Computed values

the reaction CCH2CHCH(O)CHC* → CHCH(O)CHC* + CH2C* on Ru(0001) / RPBE//rev-vdW-DF2 / activation barrier from the adsorbed reactant 0.77 eV
the reaction HCO* → CH* + O* on Mo(110) precovered with 10.7 O per nm², 1.12 nm² cell / r²SCAN+rVV10//rev-vdW-DF2 (remark: the same calculation in rev-vdW-DF2 missed its lab check on clean surfaces' barriers; the layer has a lower arrangement that the search missed; the barrier may be far too high, as the path may not begin at the reactant's lowest pose) / activation barrier from the adsorbed reactant 1.41 eV / reverse activation barrier from the separately adsorbed products 2.85 eV / energy of the transition state less that on the clean surface, both relative to the gas 1.55 eV